Simulation summary

When Pb5S2Se2Te (R3m) (+2% uniaxial strain along [0001], other dimensions held) is calculated with DFT (LDA), the calculated band gap is 0.6 eV.
When rhombohedral SnSi3 (R-3m, No. 166) (biaxial ε_∥ = -1.5%, (0001) plane) is calculated with DFT-PBEsol, the calculated band gap is 0.0 eV.
When Li2Zn2AsP (Cm) (+2.4% uniaxial strain along [100], other dimensions held) is calculated with r2SCANh, the calculated band gap is 1.8 eV.
When rhombohedral Sr2CuZn (R3m, No. 160) is calculated with DFT-HSE06, the calculated band gap is 0.0 eV.
We ran rMS-RPBEl on monoclinic MgZn3O2S2 (C2, No. 5) and found that its calculated band gap is 1.9 eV.
When tetragonal ScPt6In (P4/mmm, No. 123) is calculated with BEEF-vdW, the calculated band gap is 0.0 eV.
We ran HSE06+D3(BJ) on W3MoS4O4 (Pm) (-3% uniaxial strain along [100], other dimensions held) and found that its calculated band gap is 1.6 eV.
We ran GW (G₀W₀@r2SCAN) on rhombohedral HgInPSe (R3m, No. 160) and found that its calculated band gap is 0.5 eV.
We ran DFT-HSE06 on tetragonal Ga2AlBSb4 (P-42m, No. 111) and found that its calculated band gap is 0.6 eV.
We ran HSE06+D3(BJ) on La2Te2S (R-3m) and found that its calculated band gap is 1.3 eV.
When ZrNBr (P4/nmm) (on the lattice of ThNBr) is calculated with DFT-r2SCAN (remark: doubtful: it relaxed to a cell whose proportions differ from the given one's by over 8%), the calculated band gap is 1.4 eV.
We ran HISS on trigonal Ga4NP2Sb (P3m1, No. 156) (+2% uniaxial deformation along [1-100], cell otherwise fixed) and found that its calculated band gap is 0.0 eV.
We ran HSEsol on cubic Cu3In (Pm-3m, No. 221) and found that its calculated band gap is 0.0 eV.
We ran DFT-HSE06 on Ti3Pt4 (I4/mmm) (-1.6% uniaxial strain along [100]) and found that its calculated band gap is 0.0 eV.
We ran DFT (LDA) on rhombohedral Ga3Al4Sb7 (R3m, No. 160) and found that its calculated band gap is 0.3 eV.
When monoclinic SrZnF5 (C2/c, No. 15) is calculated with MS-PBEl, the calculated band gap is 0.0 eV.
When orthorhombic FrLiMgTeSe (C222_1, No. 20) is calculated with r2SCAN+SOC, the calculated band gap is 2.8 eV.
We ran HSEsol+SOC on Ca4TaSbN6 (C2) and found that its calculated band gap is 2.5 eV.
We ran DFT-r2SCAN on monoclinic AgAuS2 (C2/m, No. 12) (under uniaxial strain of -1% in the [100] direction) and found that its calculated band gap is 0.0 eV.
When 1T-tantalum disulfide (biaxial ε_∥ = -1.2%, (0001) plane) is calculated with TM, the calculated band gap is 0.0 eV.
We ran DFT-r2SCAN on hexagonal LaAgCuGa3 (P-6m2, No. 187) and found that its calculated band gap is 0.0 eV.
We ran HSE12s on PdPt5Cu2 (I4/mmm) and found that its calculated band gap is 0.0 eV.
When RaSe (Fm-3m) (on the lattice of RaTe) is calculated with DFT-PBEsol, the calculated band gap is 1.8 eV.
When trigonal CaCu2Se2 (P-3m1, No. 164) is calculated with GAM, the calculated band gap is 0.8 eV.